* HgGa4P4Se (space group R3m, no. 160): PET-MAD-S 1.6 (machine-learned potential) volume 21.7 Å3/atom